DFT results

According to r2SCAN, Cu2MgO4 [I4_1/amd] (at 300 K) has a lattice thermal conductivity of 26 W/(m K), an isotopically pure lattice thermal conductivity of 27 W/(m K), a lattice thermal conductivity in 100 nm grains of 17 W/(m K), a lattice thermal diffusivity of 9.7 mm²/s, an isochoric heat capacity of 2.70 MJ/(m³ K) and a heat capacity weighted anharmonic linewidth percent of frequency of 0.98.
At the r2SCAN level, SrCaFe2As2F2 [P4mm] (at 600 K) shows a lattice thermal conductivity of 2.5 W/(m K), an isotopically pure lattice thermal conductivity of 2.5 W/(m K), a lattice thermal conductivity in 100 nm grains of 2.0 W/(m K), a lattice thermal diffusivity of 1.1 mm²/s, an isochoric heat capacity of 2.33 MJ/(m³ K) and a heat capacity weighted anharmonic linewidth percent of frequency of 3.3.
According to r2SCAN+U, Cu2NiO2 [C2/c] (at 300 K) has a lattice thermal conductivity of 5.5 W/(m K), an isotopically pure lattice thermal conductivity of 5.6 W/(m K), a lattice thermal conductivity in 100 nm grains of 4.2 W/(m K), a lattice thermal diffusivity of 2.0 mm²/s, an isochoric heat capacity of 2.69 MJ/(m³ K) and a heat capacity weighted anharmonic linewidth percent of frequency of 1.7.
At the r2SCAN level, Zr3AlN [Cmcm] (at 600 K) (remark: metallic, and in good metals electrons carry most of the heat; by r2SCAN, their part is 23 W/(m K) at 300 K; the lattice part leaves out scattering by electrons, so may be too high) shows a lattice thermal conductivity of 7.7 W/(m K), an isotopically pure lattice thermal conductivity of 8.0 W/(m K), a lattice thermal conductivity in 100 nm grains of 5.3 W/(m K), a lattice thermal diffusivity of 3.4 mm²/s, an isochoric heat capacity of 2.28 MJ/(m³ K) and a heat capacity weighted anharmonic linewidth percent of frequency of 1.1.
At the r2SCAN+U level, double perovskite La2ZnMnO6 (at 300 K) shows a lattice thermal conductivity (a) of 3.9 W/(m K), a lattice thermal conductivity (b) of 3.1 W/(m K) and a lattice thermal conductivity (c) of 3.7 W/(m K).
According to r2SCAN, K2SnO3 [Pnma] (at 300 K) has a lattice thermal conductivity of 1.5 W/(m K), an isotopically pure lattice thermal conductivity of 1.5 W/(m K), a lattice thermal conductivity in 100 nm grains of 1.3 W/(m K), a lattice thermal diffusivity of 0.73 mm²/s, an isochoric heat capacity of 2.00 MJ/(m³ K) and a heat capacity weighted anharmonic linewidth percent of frequency of 5.9.
At the r2SCAN+U level, FeCrTeO6 [P42nm] (at 600 K) shows a lattice thermal conductivity (a) of 10 W/(m K), a lattice thermal conductivity (b) of 10 W/(m K) and a lattice thermal conductivity (c) of 12 W/(m K).
At the r2SCAN+rVV10 level, CsGdSiS4 [P2_12_12_1] (at 300 K) shows a lattice thermal conductivity (a) of 0.99 W/(m K), a lattice thermal conductivity (b) of 1.5 W/(m K) and a lattice thermal conductivity (c) of 0.53 W/(m K).
At the r2SCAN+U level, Mg2Ni2Ta2O9 [P-3c1] (at 600 K) shows a lattice thermal conductivity (a) of 3.9 W/(m K), a lattice thermal conductivity (b) of 3.9 W/(m K) and a lattice thermal conductivity (c) of 4.0 W/(m K).
At the r2SCAN level, ordered Cd0.5Zn0.5SiP2 [I-4] (at 300 K) shows a lattice thermal conductivity (a) of 16 W/(m K), a lattice thermal conductivity (b) of 16 W/(m K) and a lattice thermal conductivity (c) of 15 W/(m K).
According to r2SCAN, ordered Ba0.8Sr0.2F2 [I4/m] (at 300 K) has a lattice thermal conductivity of 4.6 W/(m K), an isotopically pure lattice thermal conductivity of 4.6 W/(m K), a lattice thermal conductivity in 100 nm grains of 3.0 W/(m K), a lattice thermal diffusivity of 2.3 mm²/s, an isochoric heat capacity of 2.02 MJ/(m³ K) and a heat capacity weighted anharmonic linewidth percent of frequency of 2.9.
According to r2SCAN+rVV10, CrSbSe3 [P2_1/m] (at 300 K) has a lattice thermal conductivity of 5.0 W/(m K), an isotopically pure lattice thermal conductivity of 5.1 W/(m K), a lattice thermal conductivity in 100 nm grains of 2.9 W/(m K), a lattice thermal diffusivity of 3.1 mm²/s, an isochoric heat capacity of 1.63 MJ/(m³ K) and a heat capacity weighted anharmonic linewidth percent of frequency of 1.1.
According to r2SCAN+U, CaCr2O4 [Pmmn] (at 300 K) has a lattice thermal conductivity (a) of 23 W/(m K), a lattice thermal conductivity (b) of 11 W/(m K) and a lattice thermal conductivity (c) of 23 W/(m K).
At the r2SCAN level, YSc3S6 [P2_1/m] (at 600 K) shows a lattice thermal conductivity (a) of 1.1 W/(m K), a lattice thermal conductivity (b) of 2.4 W/(m K) and a lattice thermal conductivity (c) of 1.6 W/(m K).
According to r2SCAN, Cr2N [P-31m] (at 300 K) has a lattice thermal conductivity of 28 W/(m K), an isotopically pure lattice thermal conductivity of 29 W/(m K), a lattice thermal conductivity in 100 nm grains of 16 W/(m K), a lattice thermal diffusivity of 8.7 mm²/s, an isochoric heat capacity of 3.18 MJ/(m³ K) and a heat capacity weighted anharmonic linewidth percent of frequency of 0.38. As measured, it has a thermal conductivity of 21.71 W/(m K) (298 K).
According to r2SCAN, ZrCuSiAs-type LaMnAsO [P4/nmm] (at 300 K) has a lattice thermal conductivity (a) of 13 W/(m K), a lattice thermal conductivity (b) of 13 W/(m K) and a lattice thermal conductivity (c) of 5.3 W/(m K).